Simulation summary

Q: What does r²SCAN on HSE06 geometries give for N on O's site next to Y on Zr's site in monoclinic ZrO2 (P21/c) (charge +3, spin 1/2, on the O site with 3 Zr at a mean 2.09 Å, about C1 symmetry)?
A: The spin population summed over all N atoms is 0.63 electrons, the spin population summed over all O atoms is 0.35 electrons, the spin population summed over all Y atoms is 0.00 electrons and the spin population summed over all Zr atoms is 0.02 electrons.

Q: What does r²SCAN on HSE06 geometries give for the Zn-N pair (Zn_Sn–N_O) in rutile SnO₂ (P4₂/mnm) (q = +2, S = 1/2, approximately C1 symmetry)?
A: The spin population summed over all N atoms is 0.60 electrons, the spin population summed over all O atoms is 0.34 electrons, the spin population summed over all Sn atoms is 0.03 electrons and the spin population summed over all Zn atoms is 0.04 electrons.

Task: estimate the HSE06 result for Ni on Si's site in Si2N2O (Cmc21) (charge +1, spin 5/2, about C1 symmetry).
Answer: spin population summed over all N atoms 2.58 electrons, spin population summed over all Ni atoms 1.98 electrons, spin population summed over all O atoms 0.39 electrons and spin population summed over all Si atoms 0.06 electrons